We ran r²SCAN+D3(BJ) on a (110)-oriented ordered Mg₀.₅Hg₀.₅Te surface (space group No. 122) (slab thickness = 11.4 Å) and found that its ionization energy is 5.57 eV.
When a Sn-on-Ga substitution in ScRu₂Ga₂ (space group No. 127) (1 out of 12) is calculated with r²SCAN+D3(BJ)-ATM, the density of states within about 0.4 eV of the Fermi level is 0.399 states/eV per atom.
We ran M05-2X on Be substituting for Si (site 2 of 2) in SiO2 (space group Ibam) (1 in 12) and found that its calculated gap between filled and empty levels is 4.849 eV, its net spin moment of the cell is 2 μB and its largest spin moment on one atom is 0.729 μB.
When VCl₂I (space group No. 63) is calculated with optPBE-vdW, the volume is 29.1 Å³ per atom.
When a Zn-on-Ga substitution (site 1 of 3) in Sr₂Pd₃AuGa₄ (space group No. 115) (1 out of 16) is calculated with r²SCAN+rVV10, the substitution energy is 0.36 eV.
We ran LDA on a free-standing 2D crystal of TiSnSe₄ (space group No. 12) (1L nanosheet) (remark: doubtful: it includes the strain energy of another functional's geometry) and found that its formation energy is -0.58 eV per atom.
When neutral interstitial Mg in Mg₃MnN₃ (space group No. 147) (42-atom supercell, referenced to the pure elements) is calculated with PET-OMat-S (machine-learned potential), the formation energy is 1.45 eV.
We ran PBEsol on a film, in (100) orientation, of Sc₄GeS₃ (≈8 Å thick, Sc → In substitution at the outermost Sc sites) and found that its work function is 3.88 eV.